Computed values

| Compound | Symmetry | Theory | Result |
|---|---|---|---|
| (112) AlBeFe<sub>4</sub>Ti<sub>2</sub> surface | P4/mmm | r²SCAN | work function φ 4.24 eV |
| Be<sub>2</sub>MnAs<sub>2</sub> | P-3m1 | r²SCAN | total magnetic moment per atom 0.00 μ_B/atom |